Calculated properties

According to r²SCAN ΔSCF, the (Li_Be–v_O) defect complex in wurtzite beryllium monoxide [P6_3mc] (charge +1, atom: O with 3 Be at 1.58 to 1.60 Å and 1 Li at 1.77 Å, 1.8 Å from the defect) (remark: such values missed their lab check) has an O 1s core-electron binding energy shift (ΔCEBE) relative to the pristine lattice of -0.36 eV, an O 1s initial-state CLS vs. defect-free bulk of -0.45 eV and a final-state contribution to the O 1s core-level shift relative to the perfect crystal of 0.09 eV.

At the r²SCAN ΔSCF on HSE06 geometries level, an O atom (bonded to 2 Hf at 1.92 to 2.39 Å and 1 Y at 2.23 Å; bonded to the added Y; 0.8 Å into the monoclinic HfO2 from the interface) at Y on Hf's site (charge -1; 0.9 Å into the monoclinic HfO2 from the interface) in a stack of monoclinic HfO2(001)/amorphous SiO2 stack (remark: atoms' shifts narrowly missed their lab check; one small model of the interface) shows a change in the same atom's O 1s binding energy on introducing the defect of -0.48 eV.

According to r²SCAN ΔSCF, the (In_Sn–v_O) defect complex in romarchite (tin(II) oxide) (charge +1, atom: O with 3 Sn at 2.15 to 2.26 Å and 1 In at 2.41 Å, 2.4 Å from the defect) (remark: such values missed their lab check) has an O 1s core-electron binding energy shift (ΔCEBE) relative to the pristine lattice of 0.03 eV, an O 1s initial-state CLS vs. defect-free bulk of 0.16 eV and a final-state contribution to the O 1s core-level shift relative to the perfect crystal of -0.13 eV.

At the r²SCAN ΔSCF level, an O atom (neighbours Ga at 1.86 Å (which has 4 O), Ga at 1.88 Å (4 O), Zn at 1.90 Å (4 O)) in amorphous oxide with a metal composition of In:Ga:Zn = 1:3:6 (undefected host, quenched structure no. 5) (remark: not checked against measurements; a learned potential made the glass) shows an O 1s chemical shift in binding energy, referenced to the average of all O sites in the defect-free film of 0.67 eV.

At the LAK ΔSCF on r²SCAN geometries level, an O atom (neighbours Ga at 1.95 Å (which has 5 O), In at 2.13 Å (6 O), In at 2.16 Å (6 O), In at 2.22 Å (6 O)) in amorphous In-Ga oxide (In:Ga = 2:1) (defect-free, quenched sample 7) (remark: not checked against measurements; a learned potential made the glass) shows an O 1s chemical shift in binding energy, referenced to the average of all O sites in the defect-free film of 0.17 eV.

At the PBEsol ΔSCF on r²SCAN+rVV10 geometries level, an O atom (in a molecule with no bond to the surface; bonded to H and O; accepting an H bond from O, donating an H bond to O) of intact adsorbed H2O2 on hydroxylated α-Al2O3(0001) slab carrying 15.3 bridging OH groups per square nanometer of surface (adsorbed at a surface density of 0.73 × 10¹⁴ per cm²) (remark: not checked against measurements; less sure, as electrons probably drifted into a level that the hole pulls down) shows an O 1s binding energy shift relative to the O atom bonded to H and O in gas-phase H2O2 of -2.78 eV.

At the r²SCAN ΔSCF level, an O atom (neighbours Ga at 1.87 Å (which has 4 O), Ga at 1.89 Å (4 O), Zn at 2.10 Å (4 O); 2.52 Å from the defect) at an O vacancy with one H 3.9 Å away (charge -1; as H on metal; the missing O was bonded to 2 Ga and 1 Zn; the metals nearest to the vacant site are Zn at 1.2 Å, Ga at 1.8 Å, Ga at 2.2 Å, Zn at 3.1 Å and Zn at 3.6 Å) in amorphous oxide with a metal composition of In:Ga:Zn = 1:3:2 (remark: not checked against measurements; a learned potential made the glass; metals trap two of the electrons, and in HSE06 such forms are almost never as stable as charge +1; includes a lasting rearrangement of the glass; without the cell's charged background, about 0.2 eV higher per unit of positive charge) shows an O 1s chemical shift in binding energy, referenced to the average of all O sites in the defect-free film of 0.18 eV.

At the HSE06 ΔSCF level, an O atom (bonded to 1 H at 0.96 Å and 1 Si at 1.64 Å with an angle of 114°; bonded to the added H; 1.7 Å into the amorphous SiO2 from the interface) at interstitial H (charge 0; spin moment 1 μB; 1.8 Å into the amorphous SiO2 from the interface) in a stack of SiO2 on (1-100)-oriented SiC (4H polytype) (remark: atoms' shifts narrowly missed their lab check; one small model of the interface; the mean of any spin-split line; its carriers may lie in a trap of the stack's own; the H stays a proton, with its electrons on the stack's own atoms) shows a change in the same atom's O 1s binding energy on introducing the defect of 0.17 eV.

At the r²SCAN ΔSCF on r²SCAN+rVV10 geometries level, an O atom (in C4H10InO3; bonded to 2 O) of the adsorbed product of the step O-InEt2* + O3 → O-InEt(OOOEt)* (earlier: InEt3 binds at O-H and loses Et as C2H6) on silanol-terminated SiO2 (α-cristobalite, (101) face) with 4.9 single ≡Si–OH sites per nm² (adsorbed at a surface density of 0.61 × 10¹⁴ per cm²) (remark: not checked against measurements; the product may have lower forms) shows a ΔBE O 1s (ref. O bonded to 2 O in gas-phase O3) of -7.00 eV, an initial-state part of the O 1s shift (relative to O bonded to 2 O in gaseous O3) of -4.75 eV and a final-state (screening) contribution to the O 1s core-level binding-energy shift relative to O bonded to 2 O in gaseous O3 of -2.25 eV.

At the PBEsol ΔSCF on r²SCAN+rVV10 geometries level, an O atom (in C5HF6O2; bonded to C, and to Hf of the surface) of reacted hexafluoroacetylacetone (enol) (split into C5HF6O2 (on Hf) and H (on O)) on hydroxyl-terminated monoclinic HfO2 (-111) (terminal OH: 2.3 nm⁻², bridging OH: 2.3 nm⁻², H2O: 2.3 nm⁻²) (adsorbed at a surface density of 0.76 × 10¹⁴ per cm²) (remark: not checked against measurements; other products may be lower) shows a core-level O 1s binding-energy shift relative to O bonded to C in gaseous Hhfac of -1.95 eV.

At the PBEsol ΔSCF on HSE06 geometries level, an O atom (bonded to 2 Al at 1.85 to 1.94 Å, 1 Hf at 2.32 Å and 1 Zr at 2.34 Å; 2.4 Å from the defect's centre; 0.3 Å into the amorphous Al2O3 from the interface) at an O vacancy (charge -1; spin moment 1 μB; at the interface) in a stack of o-phase Hf0.5Zr0.5O2(100) on an amorphous Al2O3 layer (remark: atoms' shifts narrowly missed their lab check; one small model of the interface; the alloy is an ordered stand-in; the mean of any spin-split line) shows a change in the same atom's O 1s binding energy on introducing the defect of -0.20 eV.

At the PBEsol ΔSCF on HSE06 geometries level, an O atom (bonded to 3 Al at 1.73 to 2.00 Å; 2.4 Å from the defect's centre; 2.1 Å into the amorphous Al2O3 from the interface) at Zn on Al's site (charge -1; 0.2 Å into the amorphous InGaZn4O7 from the interface) in a stack of all-amorphous Al2O3-on-InGaZn4O7 stack (remark: atoms' shifts narrowly missed their lab check; one small model of the interface) shows an O 1s chemical shift from the average binding energy in the bulk-like region of the amorphous Al2O3 in the absence of the defect of -1.09 eV, an initial-state (IS) core-level shift ΔE_IS of O 1s, with the mean binding energy inside the defect-free amorphous Al2O3 taken as zero of -0.87 eV and an O 1s CLS, screening part (ref. mean line inside defect-free a-Al2O3) of -0.22 eV.

At the PBEsol ΔSCF on r²SCAN geometries level, the Au_Zr defect in monoclinic zirconium oxide (charge -3, atom: O with 2 Zr at 2.00 to 2.22 Å, 1 Au at 2.01 Å and 1 O at 2.45 Å, 2.0 Å from the defect) (remark: such values missed their lab check) shows an O 1s core-level shift relative to the same site in the perfect crystal of -0.39 eV and an O 1s binding energy minus its site-averaged value in the defect-free lattice of -0.62 eV.

According to HSE06 ΔSCF, an O atom (bonded to 2 Al at 1.76 to 1.84 Å and 1 Ga at 1.80 Å; 2.8 Å from the defect's centre; 0.2 Å into the amorphous Al2O3 from the interface) at an O vacancy with added F (charge +1; 1.2 Å into the amorphous In3GaZn2O8 from the interface) in a stack of all-amorphous Al2O3-on-In3GaZn2O8 stack (remark: atoms' shifts narrowly missed their lab check; one small model of the interface) has an O 1s chemical shift from the average binding energy in the bulk-like region of the amorphous Al2O3 in the absence of the defect of 0.33 eV.

According to HSE06 ΔSCF on r²SCAN geometries, an O atom (neighbours Zn at 1.91 Å (which has 4 O), Zn at 1.99 Å (4 O), Zn at 2.02 Å (4 O), Zn at 2.49 Å (5 O)) in amorphous Ga-Zn oxide (Ga:Zn = 1:5) (defect-free, quenched sample 7) (remark: not checked against measurements; a learned potential made the glass) has an O 1s chemical shift in binding energy, referenced to the average of all O sites in the defect-free film of -0.32 eV.

At the r²SCAN ΔSCF level, an O atom (neighbours Ga at 1.82 Å (which has 4 O), Ga at 1.83 Å (4 O), Zn at 2.05 Å (3 O); 2.93 Å from the defect) at an O vacancy holding two H (charge 0; as two H on metals; the missing O was bonded to 2 Ga and 1 Zn; nearest metals Ga at 1.7 Å, Ga at 2.0 Å, Zn at 2.4 Å, Zn at 3.0 Å and Zn at 3.3 Å) in amorphous Ga-Zn oxide (Ga:Zn = 1:1) (remark: not checked against measurements; a learned potential made the glass) shows an O 1s chemical shift in binding energy, referenced to the average of all O sites in the defect-free film of 0.35 eV.

At the HSE06 ΔSCF on r²SCAN geometries level, the (Hf_Si–O_N) defect complex in β-trisilicon tetranitride [P6_3/m] (charge -3, on the N site with 3 Si at 1.73 to 1.74 Å, atom: O with 1 Si at 1.65 Å and 1 Hf at 1.99 Å, part of the defect) (remark: such values missed their lab check) shows an O 1s XPS chemical shift vs. O on the N site (q = +1) of -6.01 eV.

According to HSE06 ΔSCF on r²SCAN geometries, a hydroxyl's O at interstitial H (charge -1; with two electrons trapped on metals) in amorphous oxide with a metal composition of In:Ga:Zn = 3:1:2 (remark: a learned potential made the glass; without the cell's charged background, about 0.2 eV higher per unit of positive charge; most sites may ionize in a larger cell; some sites aren't minima in HSE06; some sites include a lasting rearrangement of the glass; most sites are probably less stable than at charge +1) has an O 1s BE shift vs. the defect-free film's O mean (average of 28 sites) of 1.28 eV, a ΔBE(O 1s) relative to the O mean in the defect-free film (min of 28 sites) of 0.37 eV, a XPS binding-energy shift of O 1s from the oxygen average in the defect-free film (highest value among 28 sites) of 2.40 eV, a ΔE_B(O 1s) averaged over the 8 sites with a first coordination shell of 2 In and 1 Zn, measured from the mean O value in the film without defects of 1.37 eV, a ΔE_B(O 1s) averaged over the 5 sites with a first coordination shell of 1 In and 1 Ga, measured from the mean O value in the film without defects of 1.45 eV and a site-averaged O 1s CLS in 1 In + 1 Ga + 1 Zn coordination (3 sites, site BE minus mean O BE in the defect-free film) of 1.92 eV.

At the r²SCAN ΔSCF level, an O atom (neighbours Ga at 1.84 Å (which has 4 O), Ga at 1.84 Å (4 O), Ga at 1.87 Å (4 O); 3.92 Å from the defect) at an O vacancy holding one H (charge +1; as H on metal; the missing O was bonded to 2 Ga and 1 Zn; nearest metals Ga at 1.8 Å, Zn at 2.1 Å, Ga at 2.7 Å, Ga at 3.6 Å and Ga at 3.6 Å) in amorphous Ga-Zn-O with Ga:Zn = 2:1 (remark: not checked against measurements; a learned potential made the glass; without the cell's charged background, about 0.2 eV higher per unit of positive charge) shows an O 1s chemical shift in binding energy, referenced to the average of all O sites in the defect-free film of 0.81 eV.

At the LAK ΔSCF on r²SCAN geometries level, an O atom (neighbours Ga at 1.82 Å (which has 4 O), In at 2.25 Å (6 O), In at 2.31 Å (6 O), In at 2.39 Å (6 O); 2.19 Å from the defect) at an O vacancy (charge +2; the missing O was bonded to 2 In and 1 Ga; nearest metals In at 2.0 Å, In at 2.3 Å, Ga at 2.5 Å, In at 3.1 Å and In at 3.4 Å) in amorphous In-Ga-Zn oxide (In:Ga:Zn = 2:1:1) (remark: not checked against measurements; a learned potential made the glass; includes a lasting rearrangement of the glass; without the cell's charged background, about 0.2 eV higher per unit of positive charge) shows an O 1s chemical shift in binding energy, referenced to the average of all O sites in the defect-free film of 0.70 eV.

According to PBEsol ΔSCF on HSE06+D3(BJ) geometries, an O atom (bonded to 3 Hf at 2.01 to 2.15 Å; 2.4 Å from the defect's centre; 6.5 Å into the amorphous HfO2 from the other interface) at an O vacancy (charge +2; 5.1 Å into the amorphous HfO2 from the interface) in a stack of amorphous HfO2 on monolayer MoS2 (remark: atoms' shifts narrowly missed their lab check; one small model of the interface; includes a wider rearrangement of the stack) has an O 1s chemical shift from the average binding energy in the bulk-like region of the amorphous HfO2 in the absence of the defect of 0.83 eV, an initial-state (IS) core-level shift ΔE_IS of O 1s, with the mean binding energy inside the defect-free amorphous HfO2 taken as zero of 0.77 eV and an O 1s CLS, screening part (ref. mean line inside defect-free a-HfO2) of 0.06 eV.

According to HSE06 ΔSCF, an O atom (bonded to 2 Si at 1.63 to 1.64 Å with an angle of 143°; 4.3 Å from the defect's centre; 0.6 Å into the amorphous SiO2 from the Si0.75Ge0.25/SiO2 interface at the channel's upper face) at a Si vacancy with added H (charge 0; spin moment 1 μB; 2.7 Å into the Si0.75Ge0.25 from the Si0.75Ge0.25/SiO2 interface at the channel's upper face) in a stack of HfO2/SiO2 on Si0.75Ge0.25(001) strained to Si (remark: atoms' shifts narrowly missed their lab check; one small model of the interface; the alloy is an ordered stand-in; the mean of any spin-split line) has a change in the same atom's O 1s binding energy on introducing the defect of 0.01 eV.

At the HSE06 ΔSCF on r²SCAN+rVV10 geometries level, an O atom (bonded to C) of intact adsorbed CO on bare GaN(10-10) (coverage 1.01 per nm²) (remark: not checked against measurements) shows an O 1s XPS chemical shift referenced to the O atom bonded to C in the free CO molecule of -6.85 eV.

At the r²SCAN ΔSCF on HSE06 geometries level, an O atom (bonded to 3 Si at 1.74 to 1.97 Å; 2.3 Å from the defect's centre; 1.4 Å into the amorphous SiO2 from the interface at the N face (000-1) of GaN) at an O vacancy (charge 0; 2.7 Å into the amorphous SiO2 from the interface at the N face (000-1) of GaN) in a stack of SiO2/GaN structure with polar interfaces (remark: atoms' shifts narrowly missed their lab check; one small model of the interface) shows an O 1s chemical shift from the average binding energy in the bulk-like region of the amorphous SiO2 in the absence of the defect of 0.98 eV.